Calculated properties

Zr2PdZn [P4/mmm]; DFT (PBEsol); E<sub>f</sub> -0.45 eV per atom
trigonal CaInP [P3m1]; DFT (r2SCAN); E<sub>f</sub> -0.81 eV per atom
trigonal RbLiPtF<sub>6</sub> [P312]; SOGGA; E<sub>f</sub> -2.11 eV per atom
tetragonal GePb<sub>3</sub> [I-42d]; hybrid DFT (HSE06); E<sub>f</sub> 0.26 eV per atom
monoclinic Ca<sub>3</sub>Ga<sub>6</sub>BiSb<sub>2</sub> [C2/m]; PET-OMat-S (machine-learned potential); E<sub>f</sub> -0.38 eV per atom
Hf4AuGeN2 [P-6m2]; LAK (remark: doubtful: it includes the strain energy of another functional's geometry); E<sub>f</sub> -1.10 eV per atom
hexagonal ZrP [P63/mmc]; SCAN; E<sub>f</sub> -1.56 eV per atom
orthorhombic Rh<sub>2</sub>GeSb [Pmc2<sub>1</sub>]; SOGGA11; E<sub>f</sub> -0.63 eV per atom
tetragonal TaRu<sub>2</sub> [I4/mmm]; DFT (r2SCAN); E<sub>f</sub> -0.08 eV per atom
MoVSe2Te2 [P3m1]; PET-OMat-S (machine-learned potential) (remark: doubtful: it includes the strain energy of another functional's geometry); E<sub>f</sub> -0.47 eV per atom
rhombohedral KAuF<sub>6</sub> [R-3m]; DFT (r2SCAN); E<sub>f</sub> -1.69 eV per atom
LuGaAl2Se6 [R3m]; MACE-MPA-0+D3(BJ) (machine-learned potential); E<sub>f</sub> -0.99 eV per atom
orthorhombic MgZn<sub>2</sub>O<sub>3</sub> [Imm2]; DFT (r2SCAN); E<sub>f</sub> -2.03 eV per atom
tetragonal La<sub>2</sub>Pt [I4/mcm]; DFT (r2SCAN); E<sub>f</sub> -0.81 eV per atom
tetragonal Ag<sub>6</sub>S<sub>2</sub>Se [I4/mmm]; r2SCAN+D3(BJ) (remark: doubtful: it includes the strain energy of another functional's geometry); E<sub>f</sub> -0.07 eV per atom
orthorhombic YGeNO<sub>2</sub> [Imma]; MACE-MPA-0+D3(BJ) (machine-learned potential); E<sub>f</sub> -1.99 eV per atom
BaNiCl6 [R-3m]; DFT (PBEsol); E<sub>f</sub> -1.25 eV per atom
hexagonal LiGaSi [P6<sub>3</sub>/mmc]; mBEEF; E<sub>f</sub> -0.05 eV per atom
rhombohedral Li<sub>2</sub>CdPbBr<sub>6</sub> [R3]; DFT (r2SCAN); E<sub>f</sub> -1.42 eV per atom
tetragonal Ba<sub>2</sub>ScNaO<sub>4</sub> [P4/mmm]; r2SCAN+D3(BJ)-ATM; E<sub>f</sub> -2.83 eV per atom
orthorhombic YCoC<sub>2</sub> [Amm2]; DFT (PBEsol); E<sub>f</sub> -0.43 eV per atom
rhombohedral ordered CuS<sub>0.5</sub>Te<sub>0.5</sub> [R3m]; hybrid DFT (HSE06) (remark: doubtful: it relaxed to a cell whose proportions differ from the given one's by over 8%); E<sub>f</sub> -0.07 eV per atom
orthorhombic TaS<sub>2</sub>F [Imma]; SevenNet-0 (machine-learned potential); E<sub>f</sub> -1.27 eV per atom
rhombohedral ZnAlAsSe [R3m]; DFT (PBEsol); E<sub>f</sub> -0.55 eV per atom
tetragonal NaAgCaSnS<sub>4</sub> [I-4]; PBEsol+D3 (remark: doubtful: it includes the strain energy of another functional's geometry); E<sub>f</sub> -0.94 eV per atom
orthorhombic ZrPdGeSi [Pmn2<sub>1</sub>]; DFT (r2SCAN); E<sub>f</sub> -0.56 eV per atom
monoclinic Ba<sub>2</sub>CdC<sub>3</sub>N<sub>6</sub> [C2/m]; PET-MAD-S 1.6 (machine-learned potential); E<sub>f</sub> -0.67 eV per atom
hexagonal TiNbCAs [P6<sub>3</sub>mc]; r2SCAN-L; E<sub>f</sub> -0.89 eV per atom
monoclinic MgCdHgS<sub>3</sub> [Cm]; r2SCAN-L (remark: doubtful: it includes the strain energy of another functional's geometry); E<sub>f</sub> -0.84 eV per atom
tetragonal ordered Ga<sub>0.5</sub>Al<sub>0.5</sub>P [I-42d]; PET-OMat-S (machine-learned potential); E<sub>f</sub> -0.52 eV per atom
Ca2AgCd [Fm-3m]; r2SCAN+SOC; E<sub>f</sub> -0.30 eV per atom
hexagonal AuCu<sub>5</sub> [P-62m]; hybrid DFT (HSE06) (remark: doubtful: it includes the strain energy of another functional's geometry); E<sub>f</sub> -0.02 eV per atom